* tetragonal PbSe (No. 136), lattice fixed to that of HgSe: r2SCAN meta-GGA mean distance to the nearest neighbour 2.634 Å, mean distance from the Pb site to its 4 nearest neighbours 2.711 Å
* VW8 (I4/mmm), +3.6% shear strain between [100] and [001]: r2SCAN meta-GGA mean distance to the nearest neighbour 2.685 Å, shortest distance from V to its first shell of neighbours 2.681 Å, longest distance from V to its first shell of neighbours 2.749 Å
* Pd9NiAg2 (P4/mmm), -3% biaxial strain in the (001) plane, other dimensions held: GGA-PBEsol mean distance to the nearest neighbour 2.644 Å, shortest distance from Ni to its first shell of neighbours 2.625 Å, longest distance from Ni to its first shell of neighbours 2.664 Å
* BaSrPt2Zn3 (Cm), on the lattice of BaSrPt2Al3: r2SCAN meta-GGA mean distance to the nearest neighbour 2.800 Å, mean distance from the Zn site to its 6 nearest neighbours 2.666 Å
* Nb2MnCu9 (P4/mmm), on the lattice of Nb2MnPt9: GGA-PBEsol mean distance to the nearest neighbour 2.717 Å, mean distance from the Cu site to its 12 nearest neighbours 2.781 Å
* hexagonal Zn2CuPdSr4 (No. 187), lattice fixed to that of Ba4PdCuZn2: rVV10 mean distance to the nearest neighbour 2.980 Å, mean distance from the Sr site to its 6 nearest neighbours 3.328 Å
* TiMnCrO6 (P312): r2SCAN meta-GGA (remark: not the ground state; doubtful: the cell's symmetry or starting geometry may have kept it from a lower structure) mean distance to the nearest neighbour 1.899 Å, shortest distance from Ti to its first shell of neighbours 1.980 Å, longest distance from Ti to its first shell of neighbours 1.980 Å
* tetragonal Ga5Ni2Pt2Ru (No. 99), lattice fixed to that of RuPt2Ni2Al5: GGA-PBEsol mean distance to the nearest neighbour 2.535 Å, mean distance from the Ga site to its 14 nearest neighbours 2.741 Å
* tetragonal ZrGeO4 (No. 88), +4.5% shear, axes [100] and [001]: HSE06 hybrid DFT mean distance to the nearest neighbour 1.827 Å, shortest distance from O to its first shell of neighbours 1.766 Å, longest distance from O to its first shell of neighbours 1.769 Å
* orthorhombic TiCl2 (No. 42), +1% biaxial (010) strain at constant perpendicular cell length: HSE06+D3 mean distance to the nearest neighbour 2.442 Å, shortest distance from Ti to its first shell of neighbours 2.442 Å, longest distance from Ti to its first shell of neighbours 2.444 Å
* tetragonal Au2Ag5 (No. 139), +2% biaxial (100) strain at constant perpendicular cell length: r2SCAN meta-GGA mean distance to the nearest neighbour 2.883 Å, shortest distance from Au to its first shell of neighbours 2.883 Å, longest distance from Au to its first shell of neighbours 2.991 Å
* tetragonal GaZn3Ni4Ba2 (No. 115), lattice fixed to that of Ba2Au4Zn3Ga: r2SCAN meta-GGA mean distance to the nearest neighbour 2.554 Å, mean distance from the Ni site to its first shell of neighbours 2.504 Å
* hexagonal Sn2CoMn (No. 191), magnetic ordering: UUD: GGA-PBEsol mean distance to the nearest neighbour 2.599 Å
* orthorhombic CuGe (No. 71), lattice fixed to that of CuSi: r2SCAN meta-GGA mean distance to the nearest neighbour 2.442 Å, mean distance from the Ge site to its 8 nearest neighbours 2.477 Å
* tetragonal Cr2CuS4 (No. 141), +2% biaxial (001) strain at constant perpendicular cell length: GGA-PBEsol mean distance to the nearest neighbour 2.292 Å, shortest distance from S to its first shell of neighbours 2.262 Å, longest distance from S to its first shell of neighbours 2.380 Å
* rhombohedral NiCoFeMn (No. 160), +4.5% biaxial (0001) strain at constant perpendicular cell length: GGA-PBEsol mean distance to the nearest neighbour 2.466 Å, shortest distance from Fe to its first shell of neighbours 2.519 Å, longest distance from Fe to its first shell of neighbours 2.547 Å
* monoclinic AgSi2Sb2As (No. 9), lattice fixed to that of AgSi2Bi2As: r2SCAN meta-GGA mean distance to the nearest neighbour 2.554 Å, mean distance from the Sb site to its 4 nearest neighbours 2.683 Å
* monoclinic WPO4F (No. 15), +2% biaxial (001) strain at constant perpendicular cell length: r2SCAN meta-GGA mean distance to the nearest neighbour 1.668 Å, shortest distance from W to its first shell of neighbours 1.998 Å, longest distance from W to its first shell of neighbours 2.006 Å
* monoclinic Mo2V3Al2 (No. 12), lattice fixed to that of Hf2V3Mo2: r2SCAN meta-GGA mean distance to the nearest neighbour 2.666 Å, mean distance from the Al site to its 14 nearest neighbours 2.935 Å
* tetragonal Zn3Hg2Te5 (No. 119), +3% biaxial (001) strain at constant perpendicular cell length: r2SCAN meta-GGA mean distance to the nearest neighbour 2.765 Å, shortest distance from Te to its first shell of neighbours 2.716 Å, longest distance from Te to its first shell of neighbours 2.877 Å
* SbGaO3 (Pnma), on the lattice of SbInO3: r2SCAN meta-GGA mean distance to the nearest neighbour 1.936 Å, mean distance from the Ga site to its 6 nearest neighbours 2.199 Å
* 1T''-VTe2 (No. 12), +3.6% shear, axes [100] and [010]: r²SCAN+D3(BJ) mean distance to the nearest neighbour 2.610 Å, shortest distance from V to its first shell of neighbours 2.540 Å, longest distance from V to its first shell of neighbours 2.783 Å
* hexagonal GaInLu4N2 (No. 187), lattice fixed to that of Y4InGaN2: r2SCAN meta-GGA mean distance to the nearest neighbour 2.615 Å, mean distance from the Lu site to its 3 nearest neighbours 2.423 Å
* In2Sb2S3Te3 (P2/m), +2.4% shear strain between [100] and [010]: r²SCAN+D3(BJ) mean distance to the nearest neighbour 2.706 Å, shortest distance from S to its first shell of neighbours 2.528 Å, longest distance from S to its first shell of neighbours 3.111 Å